First-principles data

Ag7Ga2 [P-3m1], +2% uniaxial strain along [0001], other dimensions held by DFT (PBEsol) (remark: doubtful) -> energy relative to the unstrained structure 2.748 meV/atom
Cu1 Ga2 Hf1 [Cmcm] by SevenNet-0 (machine-learned potential) (remark: without LO-TO splitting) -> top zone-centre optical mode 261 cm^-1